First-principles data

CaF2 (Fm-3m), Y on Ca's site, net spin 1 μB at charge 0 and 0 μB at charge -1, in a metastable form at charge 0
functional: HISS + one-dimensional multiphonon theory with HSE06 coupling
remark: one charge is never the lowest (negative U); such values missed their lab check badly, and real capture can be far faster
direct multiphonon capture cross-section at 300 K (electron capture at charge 0): 7.2e-14 cm²

aminated monoclinic HfO2(001) (bridging NH2: 3.8 nm⁻², bridging OH: 3.8 nm⁻²), O atom (bonded to H and O, and to Hf of the surface) of intact adsorbed H2O2, adsorbate coverage of 0.95 per nm²
functional: r²SCAN ΔSCF on r²SCAN+rVV10 geometries
remark: not checked against measurements; the surface is metastable, as it has a lower form; less sure, as electrons probably drifted into a level that the hole pulls down
core-level O 1s binding-energy shift (relative to O bonded to H and O in gaseous H2O2): -2.18 eV
final-state (screening) part of the O 1s shift (relative to O bonded to H and O in gaseous H2O2): -2.66 eV